Computed values

Compound	Symmetry	Case	Theory	Remark	Result
C	Fd-3m	interstitial H at the 90° Shockley partial, Burgers vector 1/6⟨112⟩, line along ⟨110⟩, glide plane (111), core structure: glide set, with the double-period reconstruction, one defect per 10.1 Å of line	r2SCAN	-	nearest-neighbor distance of H in bulk, q = 0 1.13 Å; Löwdin charge of H in the bulk, charge state 0 0.22 e; Hirshfeld magnetic moment of H in the bulk in charge state 0 0.04 μB; ΔV_rel (bulk, q = 0) 5.0 Å³
monoclinic HfO₂	No. 14	copper interstitial adjacent to a scandium-on-hafnium substitution (Cuᵢ–Sc_Hf), net spin 0 μB at charge 0 and 1 μB at charge -1, in a metastable form at charge 0	r2SCAN	one charge is never the lowest (negative U); the host also self-traps holes; such barriers missed their lab check, and real ones can be far lower	ΔE_b for hole capture, q = -1 (classical, from potential energy curves along the configuration coordinate) 2.46 eV
isolated Al adatom at an Bi-alloyed A-type step edge on Al(111) (Bi in alternate edge sites)	-	-	transition-state theory on r2SCAN+rVV10	this method missed its lab check on barriers; the adatom is metastable, as it's lower once it enters or rearranges the surface; the added element's arrangement is assumed; only a scale, as the barrier is under 3 kT	intralayer hop rate per path on the terrace, 25 °C 4.9e+11 s⁻¹; intralayer hop rate per path on the terrace, 100 °C 7.3e+11 s⁻¹; intralayer hop rate per path on the terrace, 250 °C 1.2e+12 s⁻¹; intralayer hop rate per path on the terrace, 400 °C 1.5e+12 s⁻¹
bare Ni(111)	-	ordered monolayer of the carboxylic acid C9H18O2 (R-COOH → RCOO* + ½ H2, R = octyl), 3.85 molecules per nm², 1 per cell	BEEF-vdW on rev-vdW-DF2 geometries	not checked against measurements	per-molecule reaction energy ΔE_r (from the uncoated surface and gaseous reactant, ΔE_r < 0 favorable) -1.19 eV; surface work function prior to functionalisation 5.28 eV
Si	No. 227	Al_Si at the 60° perfect dislocation, Burgers vector 1/2⟨110⟩, line along ⟨110⟩, glide plane (111), core structure: glide set, with a 5/7 ring and its core atoms paired along the line, one defect per 15.4 Å of line	HSE06 on r2SCAN geometries	not checked against measurements	equilibrium charge state q at the dislocation core for E_F = E_VBM + E_g/2 -1 e; ground-state charge of the defect in bulk material away from the dislocation, E_F at the middle of the band gap -1 e
insertion reaction RhH(CO)₄ + GeH₂ → Rh(GeH₃)(CO)₄ in the gas phase	-	-	ωB97X-D3(BJ)	-	S(products) − S(reactants) at 298 K and 1 bar -161.0 J/(mol K); ΣZPE(products) − ΣZPE(reactants) 13.8 kJ mol⁻¹
A-type La₂O₃	-	oxygen self-interstitial adjacent to a germanium-on-lanthanum substitution (Oᵢ–Ge_La), charge -1, C1 but nearly Cs symmetry, local vibrational mode: the highest of 5, mainly a stretch of Ge-O	r2SCAN	its lab check passed, but had no case like this; the structure may be metastable in r2SCAN; the structure changed as it relaxed	vibrational frequency in the harmonic approximation 778 cm^-1; ω_harm (¹⁶O→¹⁸O at defect O) 742 cm^-1
reaction HI* → H* + I* on Ir(111) precovered with 1.9 hfac per nm²	-	1.61 nm² cell, hfac: hexafluoroacetylacetonate	RPBE//rev-vdW-DF2	not checked against measurements	reaction energy at infinite separation of the adsorbed species -1.36 eV